DFT results

PET-MAD-S 1.6 (machine-learned potential) run on RaIrPtSe6 (P312) (remark: doubtful: it relaxed to a cell whose proportions differ from the given one's by over 8%) finished: volume = 29 Å³ per atom
DFT (r2SCAN) run on Zr2FeSi3 (P63/mmc) finished: density of states within about 0.4 eV of the Fermi level = 0.631 states/eV per atom
rev-vdW-DF2 run on TiReS4 (P-3m1) finished: energy of formation = -0.9 eV per atom
hybrid DFT (HSE06) run on ScGa6As7 (R3m) finished: density = 4.961 g/cm³, mean distance to the nearest neighbour = 2.472 Å, lattice constant a = 4.037 Å, lattice constant c = 70.28 Å, mean distance from the Sc site to its 4 nearest neighbours = 2.607 Å
DFT-PBEsol run on MgPbZn4Te6 (P3m1) finished: volume = 31 Å³ per atom
r2SCAN+rVV10 run on WPt3S8 (C2/m) finished: density of states within about 0.4 eV of the Fermi level = 0.237 states/eV per atom
hybrid DFT (HSE06) run on RuPtNiAl (F-43m) finished: lowest optical phonon at the zone centre (negative if imaginary) = 100.8 cm⁻¹
SevenNet-0 (machine-learned potential) run on Ti3Rh2In3 (P-62m) finished: energy of formation = -0.5 eV per atom
TPSS run on MgZr4InC2 (P-6m2) (remark: doubtful: it includes the strain energy of another functional's geometry) finished: energy of formation = -0.7 eV per atom
LDA+U run on Fe3GeO4 (I-42m), at 1.5 GPa (remark: not the ground state) finished: density of states within about 0.2 eV of the Fermi level = 0.375 states/eV per atom, spin polarisation near the Fermi level = -100 %, largest spin moment on one atom = 3.845 μB
WC run on NiCu (P3m1) finished: net moment = 0.2 μB per atom
hybrid DFT (HSE06) run on HgMoO4 (C2/c), on the lattice of MnMoO4 finished: calculated smallest direct gap = 2.923 eV
AK13 run on CaBi2S4 (I422) finished: mean electronic relative permittivity = 8.918, long-wavelength refractive index (mean over directions) = 2.986
r2SCAN+D3(BJ) run on ordered In0.75Ga0.25S (Cm), +2% (100) biaxial strain, out-of-plane dimension fixed finished: mean distance to the nearest neighbour = 2.466 Å, shortest distance from In to its first shell of neighbours = 2.514 Å, longest distance from In to its first shell of neighbours = 2.779 Å
EAM (force field) run on Pd2Co3Pt2Ni (I-4m2), +1.5% (100) biaxial strain, out-of-plane dimension fixed finished: energy relative to the unstrained cell = 8.019 meV/atom, mean in-plane stress, positive in tension = 6.438 GPa
DFT-PBEsol run on Fe2GaSi (P4/mmm) finished: density of states within about 0.2 eV of the Fermi level = 0.914 states/eV per atom, mean Fermi velocity = 2.618 10⁵ m/s, spin polarisation near the Fermi level = -13.77 %, shear modulus (Hill average) = 121.7 GPa, Young's modulus (Hill average) = 310.5 GPa, elastic constant C11 = 367.5 GPa
MS2 run on YTaGe (I4/mmm) (remark: doubtful: it includes the strain energy of another functional's geometry) finished: energy of formation = -0.6 eV per atom
DFT (LDA) run on C10H10Br2N2 (P-1), under an applied pressure of 4 GPa finished: mean electron mass = 1.99 electron masses
GW (G0W0 from PBEsol) run on Mn2CoSn (F-43m), at 20 GPa (remark: doubtful) finished: calculated band gap = 0.0 eV
DFT-PBEsol run on CuFe3Ni3 (R3m) (remark: doubtful) finished: density of states within about 0.2 eV of the Fermi level = 1.094 states/eV per atom, largest spin moment on one atom = 2.402 μB
SevenNet-l3i5 (machine-learned potential) run on EuCuSBr (P4/nmm) finished: volume = 22 Å³ per atom
DFT-PBEsol run on InMnGaCl6 (P312) finished: energy of formation = -1.0 eV per atom
DFT-PBEsol run on TiSi2O6 (C222), under an applied pressure of 5 GPa finished: volume = 15 Å³ per atom
DFT (r2SCAN) run on V5RuSi2 (P-4m2) finished: energy of formation = -0.6 eV per atom